Simulation summary

crystal, functional, remark, static relative permittivity
glassy Si-Ti-La-Zr-O (cation ratio Si:Ti:La:Zr = 51:25:18:6), r2SCAN, a learned potential made the glass, 11.2
glassy P-doped SiO₂ (7 cation % P), r2SCAN, a learned potential made the glass, 3.94
glassy HZO (Hf:Zr = 82:18), r2SCAN, a learned potential made the glass, 21.5
"glassy germanium-selenium-sulfur (9 at.% Ge, 41 at.% Se and 50 at.% S)", r2SCAN, a learned potential made the glass, 6.01
amorphous Zn79Hf21 oxide, r2SCAN, a learned potential made the glass, 14.8
"glassy germanium-phosphorus-tellurium-selenium (15 at.% Ge, 10 at.% P, 35 at.% Te and 40 at.% Se)", r2SCAN, a learned potential made the glass, 14.7
glassy Si₃₇.₈O₃₅.₅N₂₆.₇, r2SCAN, a learned potential made the glass, 5.69
amorphous Si53Al34Ca13 oxynitride with 20% N, r2SCAN, a learned potential made the glass, 7.20
amorphous Zr72Nb28 oxide, r2SCAN, a learned potential made the glass, 24.6
amorphous Zr50Ti40Nb10 oxide, r2SCAN, a learned potential made the glass, 25.0
glassy IGO (Ga:In = 54:46), r2SCAN, a learned potential made the glass, 13.3
"glassy Si₀.₂₅₉C₀.₃₉₇N₀.₃₄₅:H (42 at.% H, density 2.469 g/cm³)", r2SCAN, a learned potential made the glass, 6.23
amorphous La50Zr50 oxynitride with 50% N, r2SCAN, a learned potential made the glass, 27.7
glassy Si-B-O (cation ratio Si:B = 59:41), r2SCAN, a learned potential made the glass, 3.67
glassy Si₂₁.₈Al₁₄.₅O₆₀.₅N₃.₂, r2SCAN, a learned potential made the glass, 5.53
glassy silicon dioxide, r2SCAN, a learned potential made the glass, 3.71
amorphous Sb26Ge18Se47Te9, r2SCAN, a learned potential made the glass, 25.0
glassy Ta-Ti-Bi-O (cation ratio Ta:Ti:Bi = 50:40:10), r2SCAN, a learned potential made the glass, 23.1
glassy Ge-Ta-Zr-Te-O (cation ratio Ge:Ta:Zr:Te = 59:31:5:5), r2SCAN, a learned potential made the glass, 10.6
glassy Ta-Zr-Y-Hf-O (cation ratio Ta:Zr:Y:Hf = 32:31:19:18), r2SCAN, a learned potential made the glass, 20.3
glassy Si-Y-Al-O (cation ratio Si:Y:Al = 40:36:24), r2SCAN, a learned potential made the glass, 9.85
amorphous Ti88Al12 oxide, r2SCAN, a learned potential made the glass, 27.7
glassy Zn-Si-W-Sn-O (cation ratio Zn:Si:W:Sn = 40:30:20:10), r2SCAN, a learned potential made the glass, 10.0
glassy (Sn₀.₇₉Hf₀.₂₁)O₂, r2SCAN, a learned potential made the glass, 15.6
"glassy germanium-selenium-sulfur (36 at.% Ge, 14 at.% Se and 50 at.% S)", r2SCAN, a learned potential made the glass, 8.04
glassy Ga/Al-doped ZnO (12 cation % Ga and 10 cation % Al), r2SCAN, a learned potential made the glass, 12.0
glassy Bi-doped TiO₂ (12 cation % Bi), r2SCAN, a learned potential made the glass, 31.2
amorphous H44C30Si16O10 at 2.336 g/cm³, r2SCAN, a learned potential made the glass, 5.62